First-principles data

4H-SiC (P63mc), interstitial N next to interstitial N, 4H polytype, charge 0, C1 symmetry, local vibrational mode: the 3rd highest of 5 found about its light atoms / DFT (r2SCAN) / ¹⁴N → ¹⁵N isotope shift of the harmonic frequency with both defect N atoms substituted: -15.1 cm⁻¹ / change in harmonic vibrational frequency when carbon-13 replaces one carbon-12 atom 1.43 Å from the defect's nitrogen: -17.9 cm⁻¹
glassy Zn2SiO4, reaction Si-O + HF → Si-F + H-O of one molecule with one Si-O bond, for cleavage of one typical Si–O bond of length 1.65 Å, Si center bound to 4 O, departing O bound to 1 Si and 2 Zn, angles at O of 117° and 134° to the bond / r2SCAN+rVV10 (remark: barely checked against measurements; a learned potential made the glass; other bonds change too; probably about 0.2 eV too low, to judge by coupled cluster on molecules; the search is unsure in glasses with a metal; the highest of 3 saddles) / TS energy (relative to the isolated molecule and bare glass): 0.76 eV
gas-phase dissociative ionization e⁻ + BCl3(thf) → BCl2(thf) + Cl⁺ + 2 e⁻, thf: tetrahydrofuran / PBE0-D3(BJ)//ωB97X-D3(BJ) (remark: not checked against measurements) / thermochemical threshold E_th(0 K): 17.87 eV
monoclinic HfO2 (P21/c), interstitial H next to interstitial N, net spin 1 μB at charge +1 and 0 μB at charge 0, in a metastable form at charge 0 / DFT (r2SCAN) (remark: one charge is never the lowest (negative U)) / ΔQ (+1/0): 2.88 amu^½ Å / largest single-atom relaxation between charge states +1 and 0: 0.26 Å
single H2O inserted into amorphous In-Ga-Zn oxide (10:1:1 cation ratio) as an intact molecule or an OH pair, at a site beside a void where it rests at charge 0 as two hydroxyls, with O bonded to In at 2.15 Å, In at 2.17 Å, and O bonded to In at 2.22 Å, In at 2.23 Å, In at 2.25 Å, Fermi level at the conduction band minimum, against water vapour / DFT (r2SCAN) (remark: a learned potential made the glass; not checked against measurements, and a related check on crystals missed; without dispersion; one site in one model) / formation energy of the defect in the 0 charge state: -1.63 eV
Au grown pseudomorphically on monolayer WSe2 / r2SCAN+rVV10 / in-plane biaxial strain relative to the film's own bulk fcc (111) (positive = tensile): 13.8 %
organosilicate glass (SiCOH) with 25% of the bridging O atoms replaced by CH2 (Si32C16O48H32 supercell), reaction Si-C + H2O → Si-OH + H-C of one molecule with one Si-C bond, TS at a single typical site (before reaction: bond length 1.86 Å, Si under attack with 2 O and 2 C neighbors, departing C with 2 H and 2 Si at 108°, 110° and 118° to the bond) / r2SCAN+rVV10 (remark: the glass is a bond-switching model) / imaginary frequency ν‡ with the rest of the glass network frozen: 919 cm⁻¹ / Si···C separation of the attacked centre and the leaving atom: 2.28 Å / distance of the molecule's oxygen atom from the attacked silicon atom: 1.92 Å / distance between the attacking molecule's oxygen and the transferring hydrogen: 1.28 Å / distance of the transferred hydrogen atom from the leaving carbon atom: 1.29 Å
polar orthorhombic (Pca21) HfO2 with Gd on 6.25% of the cation sites, Sc on 6.25% of the cation sites and compensating vacancies on 3.12% of the O sites, stress-free, one quasi-random Hf28Gd2Sc2O62 cell, single domain, axis 1 the long one and 3 along the polarization as counted from fluorite / hybrid DFT (HSE06) (remark: not checked against measurements) / d33: -1.3 pm/V / d31: -2.4 pm/V / d32: -1.8 pm/V / d15: -1.9 pm/V / d24: 6.0 pm/V / thin-film piezoelectric coefficient d33,f along c, substrate-clamped: -2.59 pm/V
dissociative electron attachment to gas-phase CHClBr2 yielding Br⁻ and CHClBr / CCSD(T)//ωB97X-D3(BJ) (remark: not checked against measurements) / thermochemical threshold E_th(0 K): -0.75 eV
gas-phase DEA reaction GeH2FCl + e⁻ → GeHFCl⁻ + H / B2GP-PLYP-D3(BJ)//ωB97X-D3(BJ) (remark: not checked against measurements) / thermochemical threshold E_th(0 K): 0.62 eV
adsorbed SiH3 on the (111) surface of copper, cell cross-section 0.9 nm^2 / rev-vdW-DF2 / work function for an areal density of 1.1 adsorbates per nm²: 4.87 eV / mean Bader charge per adsorbate at 1.1 per nm²: -0.01 e / work function for an areal density of 2.2 adsorbates per nm²: 4.79 eV / mean Bader charge per adsorbate at 2.2 per nm²: -0.02 e / work function for an areal density of 3.3 adsorbates per nm²: 4.90 eV / mean Bader charge per adsorbate at 3.3 per nm²: -0.01 e
O vacancy close to the interface of a HfO2/SiO2 gate stack on Si0.75Ge0.25(001) biaxially strained to match Si, 0.3 Å into the Si0.75Ge0.25 from interface 1, the upper (001) face of Si0.75Ge0.25 against SiO2, total charge 0, reaction: among the atoms of Si-Si + HCl, a step that breaks Si-Si and O-H and forms Si-H and Si-H / r2SCAN+rVV10 + transition-state theory with a kT/h prefactor (remark: one path at one site in one model; a more direct path may be much lower; not checked against measurements) / log10(k_forward [s⁻¹]), ZPE included, at 125 °C: -8.4 / log10(k_forward [s⁻¹]), ZPE included, at 400 °C: 0.5